{"compound": "Si(111), with one H on each top Si atom", "system": "ordered monolayer of the alkene C10H20 (Si-H* + R-CH=CH2 → Si-CH2CH2R*, R = octyl), 5.21 molecules per nm², 2 per cell", "method": "r2SCAN+rVV10 on rev-vdW-DF2 geometries", "remark": "not checked against measurements", "average reaction energy per adsorbate (uncoated surface and gas as reference, negative = favourable) [eV]": -1.62}
{"compound": "clean Cu(100)", "system": "ordered monolayer of the phosphonic acid C10H6F17O3P (R-PO(OH)2 → RPO3H* + ½ H2, R = 1H,1H,2H,2H-perfluorodecyl), grafting density 2.63 molecules/nm², 1 per simulation cell", "method": "rev-vdW-DF2", "remark": "not checked against measurements", "average reaction energy per adsorbate (uncoated surface and gas as reference, negative = favourable) [eV]": -2.22, "area-normalised energy of reaction between the uncoated substrate and the vapour (negative when exothermic) [eV/nm²]": -5.8, "work function of the unfunctionalized surface [eV]": 4.81}
{"compound": "adsorbate-free α-Al2O3(0001)", "system": "ordered monolayer of the phosphonic acid C12H11O3P (R-PO(OH)2 → RPO3H* + H*, R = biphenyl-4-yl, H* on a surface anion), grafting density 3.41 molecules/nm², 2 per simulation cell", "method": "r2SCAN+rVV10 on rev-vdW-DF2 geometries", "remark": "not checked against measurements; protons moved, so the layer isn't quite the equation's product; includes a rearrangement of the surface", "average reaction energy per adsorbate (uncoated surface and gas as reference, negative = favourable) [eV]": -4.31}
{"compound": "clean Ta(110)", "system": "ordered monolayer of the carboxylic acid C9H18O2 (R-COOH → RCOO* + ½ H2, R = octyl), grafting density 3.72 molecules/nm², 2 per simulation cell", "method": "BEEF-vdW on rev-vdW-DF2 geometries", "remark": "not checked against measurements; a carboxylate has bent over, and binds through its carbon too", "average reaction energy per adsorbate (uncoated surface and gas as reference, negative = favourable) [eV]": -3.44}
{"compound": "bare (-111) surface of the monoclinic polymorph of ZrO2", "system": "ordered monolayer of the amine C8H19N (R-NH2 → RNH2*, R = octyl), grafting density 4.51 molecules/nm², 2 per simulation cell", "method": "optB88-vdW on rev-vdW-DF2 geometries", "remark": "not checked against measurements", "average reaction energy per adsorbate (uncoated surface and gas as reference, negative = favourable) [eV]": -1.86}
{"compound": "bare Ru(0001)", "system": "ordered monolayer of the alkyne C20H38 (R-C≡CH → RCC* + ½ H2, R = octadecyl), 4.54 molecules per nm², 2 per cell", "method": "r2SCAN+rVV10 on rev-vdW-DF2 geometries", "remark": "not checked against measurements", "average reaction energy per adsorbate (uncoated surface and gas as reference, negative = favourable) [eV]": -4.18, "work function of the unfunctionalized surface [eV]": 5.16}
{"compound": "clean Mo(110)", "system": "ordered monolayer of the carboxylic acid C5H10O2 (R-COOH → RCOO* + ½ H2, R = butyl), grafting density 3.58 molecules/nm², 1 per simulation cell", "method": "rev-vdW-DF2", "remark": "not checked against measurements; a carboxylate has bent over, and binds through its carbon too", "average reaction energy per adsorbate (uncoated surface and gas as reference, negative = favourable) [eV]": -2.64, "area-normalised energy of reaction between the uncoated substrate and the vapour (negative when exothermic) [eV/nm²]": -9.4}
{"compound": "pristine (101) face of TiO2 in the anatase structure", "system": "ordered monolayer of the amine C12H27N (R-NH2 → RNH2*, R = dodecyl), grafting density 5.17 molecules/nm², 2 per simulation cell", "method": "r2SCAN+rVV10 on rev-vdW-DF2 geometries", "remark": "not checked against measurements", "average reaction energy per adsorbate (uncoated surface and gas as reference, negative = favourable) [eV]": -2.12}
{"compound": "bare (-111) surface of the monoclinic polymorph of HfO2", "system": "ordered monolayer of the sulfonic acid C4H10O3S (R-SO3H → RSO3* + H*, R = butyl, H* on a surface anion), grafting density 2.29 molecules/nm², 1 per simulation cell", "method": "BEEF-vdW on rev-vdW-DF2 geometries", "remark": "not checked against measurements", "average reaction energy per adsorbate (uncoated surface and gas as reference, negative = favourable) [eV]": -2.93}
{"compound": "α-quartz SiO2(0001) with 9.7 geminal silanols per nm²", "system": "ordered monolayer of the silanetriol C2H8O3Si (O-H* + R-Si(OH)3 → O-Si(OH)2R* + H2O, R = ethyl), 3.25 molecules per nm², 2 per cell", "method": "rev-vdW-DF2", "remark": "not checked against measurements; the silanes aren't cross-linked", "average reaction energy per adsorbate (uncoated surface and gas as reference, negative = favourable) [eV]": -0.58, "area-normalised energy of reaction between the uncoated substrate and the vapour (negative when exothermic) [eV/nm²]": -1.9}
{"compound": "clean Co(0001)", "system": "ordered monolayer of the carboxylic acid C3H6O2 (R-COOH → RCOO* + ½ H2, R = ethyl), grafting density 5.44 molecules/nm², 2 per simulation cell", "method": "BEEF-vdW on rev-vdW-DF2 geometries", "remark": "not checked against measurements", "average reaction energy per adsorbate (uncoated surface and gas as reference, negative = favourable) [eV]": -0.72, "work function of the unfunctionalized surface [eV]": 5.14}
{"compound": "clean W(110)", "system": "ordered monolayer of the phosphonic acid C4H11O3P (R-PO(OH)2 → RPO3H* + ½ H2, R = butyl), grafting density 4.04 molecules/nm², 2 per simulation cell", "method": "rev-vdW-DF2", "remark": "not checked against measurements", "average reaction energy per adsorbate (uncoated surface and gas as reference, negative = favourable) [eV]": -2.98, "area-normalised energy of reaction between the uncoated substrate and the vapour (negative when exothermic) [eV/nm²]": -12.0, "work function of the unfunctionalized surface [eV]": 5.07}
{"compound": "clean Ag(111)", "system": "ordered monolayer of the thiol C12H26S (R-SH → RS* + ½ H2, R = dodecyl), grafting density 4.63 molecules/nm², 1 per simulation cell", "method": "optB88-vdW on rev-vdW-DF2 geometries", "remark": "not checked against measurements; without the metal adatoms that real thiolates bind", "average reaction energy per adsorbate (uncoated surface and gas as reference, negative = favourable) [eV]": -2.07}
{"compound": "unfunctionalized Cu2O(111)", "system": "ordered monolayer of the thiol C11H24S (R-SH → RS* + H*, R = undecyl, H* on a surface anion), grafting density 4.84 molecules/nm², 3 per simulation cell", "method": "optB88-vdW on rev-vdW-DF2 geometries", "remark": "not checked against measurements; a non-stoichiometric surface may be more stable; the molecules pull a cation off the surface, and may etch it", "average reaction energy per adsorbate (uncoated surface and gas as reference, negative = favourable) [eV]": -2.94}
{"compound": "unfunctionalized TiN(100)", "system": "ordered monolayer of the amine C8H19N (R-NH2 → RNH2*, R = octyl), grafting density 3.74 molecules/nm², 1 per simulation cell", "method": "optB88-vdW on rev-vdW-DF2 geometries", "remark": "not checked against measurements", "average reaction energy per adsorbate (uncoated surface and gas as reference, negative = favourable) [eV]": -1.74}
{"compound": "bare monoclinic WO3(001)", "system": "ordered monolayer of the carboxylic acid C3H6O2 (R-COOH → RCOO* + H*, R = ethyl, H* on a surface anion), 3.69 molecules per nm², 2 per cell", "method": "BEEF-vdW on rev-vdW-DF2 geometries", "remark": "not checked against measurements; protons moved, so the layer isn't quite the equation's product", "average reaction energy per adsorbate (uncoated surface and gas as reference, negative = favourable) [eV]": -0.95}